First-principles data

CuFe0.75B0.25S2 in I-42d, random solid solution by r2SCAN -> average B–S nearest-neighbor distance 1.96 angstrom, average Fe–S nearest-neighbor distance 2.25 angstrom
YAl0.75Ti0.25O3 in Pnma, random solid solution by r2SCAN+U -> average Ti–O nearest-neighbor distance 2.02 angstrom, average Al–O nearest-neighbor distance 1.92 angstrom
Ti0.5Sc0.5N in Fm-3m, random solid solution by r2SCAN (remark: Its Ti was calculated without spin, though such an ion may have a moment. In our three tests the state with spin was the lower, so these values may be a wrong state's) -> average Sc–N nearest-neighbor distance 2.20 angstrom, average Ti–N nearest-neighbor distance 2.15 angstrom
Mg0.5Sc0.5Pd3 in Pm-3m, random solid solution by r2SCAN -> average Sc–Pd nearest-neighbor distance 2.80 angstrom, average Mg–Pd nearest-neighbor distance 2.79 angstrom